{"compound": "AgF8Hg2Sr", "space_group": "I-4m2", "method": "r²SCAN", "me* [m_0]": 16.00}
{"compound": "CuGe2Sc2", "space_group": "P4/mbm", "method": "r²SCAN", "orbital-resolved DOS at EF for Sc 3d (eV⁻¹ per Sc atom)": 0.78, "orbital-resolved DOS at EF for Cu 3d (eV⁻¹ per Cu atom)": 0.15, "orbital-resolved DOS at EF for Ge 4s (eV⁻¹ per Ge atom)": 0.015, "orbital-resolved DOS at EF for Ge 4p (eV⁻¹ per Ge atom)": 0.22}
{"compound": "Ag3Sr3Zn2", "space_group": "Cmcm", "method": "r²SCAN", "absorptive part of the interband relative permittivity at 0.5 eV": 90, "absorptive part of the interband relative permittivity at 0.75 eV": 51, "absorptive part of the interband relative permittivity at 1 eV": 39, "absorptive part of the interband relative permittivity at 1.25 eV": 24, "absorptive part of the interband relative permittivity at 1.5 eV": 17, "absorptive part of the interband relative permittivity at 2 eV": 12}
{"compound": "AsCoO6Ru", "space_group": "P-31c", "system": "Ru-99 Mossbauer data", "method": "r²SCAN", "chemical isomer shift of Ru relative to ruthenium metal [mm/s]": 0.03, "Mössbauer quadrupole coupling of ruthenium [mm/s]": 0.29, "Ru-site Vzz [×10²¹ V/m²]": 3.73, "ηQ(Ru)": 0.27}
{"compound": "C7H10CuO10", "space_group": "P-1", "method": "r2SCAN+rVV10", "depth of the other spin channel's band edge below the valence band maximum [eV]": 0.26, "opposite-spin conduction band edge above the CBM [eV]": 0.63}
{"compound": "InLaSe3Zn", "space_group": "Pnma", "method": "r2SCAN with spin–orbit coupling", "VB spin splitting [meV]": 0.00, "valence-band spin-splitting coefficient α [eV Å]": 0.00, "CB spin splitting [meV]": 0.00, "conduction-band spin-splitting constant α [eV Å]": 0.00}
{"compound": "Mg4Mo3O12", "space_group": "Pnma", "method": "r2SCAN+U shifted to the HSE06 gap", "computed absorption edge offset above Eg [eV]": 0.11, "energy at which direct absorption first reaches 10 per micrometre [eV]": 4.35, "α_dir(589 nm) [per μm]": 4.2, "photovoltaic efficiency limit of a 0.5 μm film from direct optical transitions [%]": 15.4}
{"compound": "AcBa2IrO6", "space_group": "C2/m", "method": "r²SCAN", "magnetic moment [μ_B/atom]": 0.00}
{"compound": "BO3Tb", "space_group": "Ama2", "method": "r2SCAN shifted to the HSE06 gap", "refractive index extrapolated to infinite wavelength": 1.76, "electronic part of the relative permittivity (εel)": 3.11, "refractive index at a wavelength of 589 nm": 1.78, "Δn (long-wavelength limit)": 0.088, "double refraction for 589 nm light": 0.092, "Abbe number Vd": 60}
{"compound": "As6Cu7O24Pb2", "space_group": "P-1", "method": "r²SCAN", "rate of change of the band gap with pressure [meV/GPa]": 24.6, "computed dE_g/d ln V [eV]": -2.15, "normalized volume derivative of the magnetic moment, (V/M)(dM/dV)": -0.01, "bulk modulus [GPa]": 87.2}
{"compound": "AsAu2Ba6", "space_group": "Pnnm", "method": "r²SCAN", "D(EF) [per eV per atom]": 0.82}
{"compound": "PaSe4Sm", "space_group": "C2/m", "method": "r2SCAN+rVV10", "volume [Å³/atom]": 30.9}
{"compound": "GeVZr", "space_group": "P4/nmm", "method": "r²SCAN", "average Bader volume of Zr [Å3]": 15.8, "average Bader volume of V [Å3]": 12.8, "average Bader volume of Ge [Å3]": 22.4}
{"compound": "FeIn8La2", "space_group": "P4/mmm", "method": "r²SCAN", "remark": "metallic, and in good metals electrons carry most of the heat", "K/G": 1.74, "speed of sound (longitudinal) [km s⁻¹]": 3.70, "transverse elastic wave velocity vt [km s⁻¹]": 2.11, "average elastic wave velocity vm [km s⁻¹]": 2.35, "θ_Debye [K]": 238, "minimum lattice contribution to the thermal conductivity [W/m-K]": 0.51}
{"compound": "Pd2Te", "space_group": "Pnma", "method": "r²SCAN", "computed electronic band gap [eV]": 0.00}
{"compound": "C30H48O", "space_group": "P1", "method": "r2SCAN+rVV10", "me* [m_0]": 11.00}